Computed values

Task: estimate the PBEsol result for EuCoGe3 [I4mm].
Answer: largest spin moment on one atom 6.442 μB